Computed values

When a complex of an oxygen self-interstitial and titanium on the hafnium site (Oᵢ–Ti_Hf) in orthorhombic hafnia in Pca2₁, No. 29 is calculated with HSE (remark: Ti_Hf–O_i(-6) may not be converged), the metastable (6−/5−) thermodynamic transition level above the valence band edge is 5.80 eV and the metastable (6−/5−) thermodynamic transition level below the conduction band edge is 0.29 eV.